| crystal | symmetry | system | functional | remark | result |
|---|---|---|---|---|---|
| Ti3GaC2 | P63/mmc | - | DFT (PBEsol) | - | volume 12.2 Å^3/atom |
| tetragonal Tl₂₄Zn₇GeCl₄₀ | I-4m2, no. 119 | (110) face | DFT (r2SCAN) | perhaps lowered by a distortion | E_surf 0.15 J/m² |
| monoclinic MgCd₂Te₃ | Cc, no. 9 | - | the study of doping limits (r2SCAN+rVV10, against HSE06's band edges) | - | p-type doping limit above the VBM 0.06 eV; n-type doping limit below the conduction band minimum 0.00 eV |
| cubic Ir₇Zn | Fm-3m, no. 225 | - | DFT (r2SCAN) | - | computed band gap 0.00 eV |
| tetragonal Sc₃MgCo₂ | P4/mmm, no. 123 | - | DFT (r2SCAN) | - | mass per unit volume 4.17 g/cm^3; decomposition energy (negative if stable) -5 meV atom⁻¹; crystal binding energy relative to isolated atoms 4.13 eV per atom; Fermi-level density of states 0.34 per eV per atom |
| rhombohedral Pt₃Cd₂Ga | R-3m, no. 166 | neutral vacant platinum site, Pt-rich growth conditions | DFT (r2SCAN) | - | formation enthalpy 1.61 eV |
| orthorhombic Sr₁₁Sb₁₀ | Immm, no. 71 | - | DFT (r2SCAN) | - | elastic shear modulus 23 GPa; E-modulus 57 GPa |
| Gd2Al3 | Fdd2 | (120) surface | DFT (r2SCAN) | - | E_surf 1.22 J/m² |
| cubic La₃Ga₅O₁₂ | Ia-3d, no. 230 | - | DFT (r2SCAN) | - | ε_elec from r2SCAN 3.99 |
| triclinic Pb₂₅Ti₇O₄₀ | P1, no. 1 | treated as non-magnetic | r2SCANh | - | formation energy -1.82 eV per atom |
| cubic Sc₆Ru₇Ga₁₆ | Fm-3m, no. 225 | - | r2SCAN+rVV10 | - | mass per unit volume 7.50 g/cm^3; decomposition energy (negative if stable) 52 meV atom⁻¹; crystal binding energy relative to isolated atoms 4.72 eV per atom; Fermi-level density of states 0.44 per eV per atom |
| monoclinic Hf₂Zr₂N₃ | C2/m, no. 12 | (201) face | DFT (r2SCAN) | - | work function Φ 3.41 eV |
| CaB4 | P4/mbm | (100) surface | DFT (r2SCAN) | - | E_surf 2.14 J/m² |
| orthorhombic CaAu₂ | Imma, no. 74 | - | DFT (r2SCAN) | - | net spin moment 0.00 μB per atom |
| tetragonal Y₁₀C₃Bi₄ | I4/mmm, no. 139 | - | DFT (r2SCAN) | - | elongation of the equilibrium morphology 1; flatness of the equilibrium crystal shape 1.63; percentage area of the main crystallographic form in the equilibrium habit 44 %; Wulff-averaged surface energy 0.676 J/m²; formation energy ΔEf for a 5 nm crystallite -0.590 eV per atom; degree of sphericity of the equilibrium crystal habit 0.83 |
| tetragonal AgCuHgSnTe₄ | I-4, no. 82 | (110) face | DFT (r2SCAN) | - | E_surf 0.34 J/m² |
| LaRhGa3 | I4mm | - | DFT (r2SCAN) | - | volume 19.8 Å^3/atom |
| Li2NiO3 | C2/m | (001) surface | HSE06, as a correction to r2SCAN+U+rVV10 | about 2.6 eV more on a face of like energy | E_vac − E_VBM (HSE06) 4.53 eV; depth of the HSE06 conduction band edge below the vacuum level at the most stable surface 1.63 eV |
| LaCoGe | P4/nmm | no spin | DFT (r2SCAN) | - | formation energy -0.54 eV per atom |
| Na2VF5 | P21/c | (001) surface | HSE06, as a correction to r2SCAN+rVV10 | - | E_vac − E_VBM (HSE06) 5.63 eV; depth of the HSE06 conduction band edge below the vacuum level at the most stable surface 1.88 eV |
| monoclinic NaAgCl₄ | P2₁/c, no. 14 | - | hybrid DFT (HSE06) | - | computed min. direct gap 1.89 eV |
| monoclinic Ba₃Ca₂Si₂N₆ | C2/c, no. 15 | (11-2) face | DFT (r2SCAN) | - | E_surf 0.88 J/m² |
| AuGa | P21/m | - | DFT (r2SCAN) | - | net spin moment 0.00 μB per atom |
| TaGa2 | Cmmm | (311) surface, slab: large | the study of adsorption in BEEF-vdW (on RPBE's structures) | - | standard deviation of the oxygen adsorption energy over the BEEF-vdW ensemble 0.25 eV |